Compound	System	Method	Remark	Result
O vacancy with added 2 Cl near the interface of SiO2 on Si(001) (model 2)	d_int = 0.8 Å (in Si, from interface #1)	HISS	one site in one model; includes a wider rearrangement of the stack; not checked against measurements	binding energy of 2 Cl relative to free atoms (positive = bound), in charge state 0 before and after 5.30 eV; binding energy relative to 2 free Cl atoms (positive if bound), Fermi level at the VBM of Si 5.30 eV; dissociation energy into 2 free Cl atoms, Fermi level at midgap of Si 5.30 eV; binding energy relative to 2 free Cl atoms (positive if bound), Fermi level at the CBM of Si 5.30 eV
an O vacancy with added 2 Cl near the interface of amorphous SiO2 on amorphous InGaZnO4	1.3 Å into the amorphous InGaZnO4 from interface 1	HSE06 hybrid DFT	one site in one model; a lower structure may be missing; includes a wider rearrangement of the stack; not checked against measurements	binding energy of 2 Cl relative to free atoms (positive = bound), in charge state +2 before and after 1.99 eV; E_b relative to 2 free Cl atoms (positive if bound), E_F at the VBM of a-InGaZnO4 1.99 eV; E_b relative to 2 free Cl atoms (positive if bound), E_F at midgap of a-InGaZnO4 1.99 eV